With DFT-PBEsol, we obtain for a (110)-oriented film of Cu$_{2}$PdSc$_{2}$ (about 12 Å thick (on the ordered crystal's own axes)) an a of 4.636 angstrom, a unit-cell parameter b of 14.62 angstrom, a mean NN distance of 2.616 angstrom and a distance between the outermost atomic planes of 9.443 angstrom.

With PBEsol+SOC, we obtain for the (100) surface of TiV2Mn (Immm) (4.4 Å film) (remark: doubtful) a DOS within ~0.2 eV of E$_{F}$ of 1.135 states/eV per atom, a largest single-site spin moment (m$_{max}$) of 3.124 Bohr magnetons and a highest atom-resolved orbital moment m$_{L}$ in absolute value of 0.009 Bohr magnetons.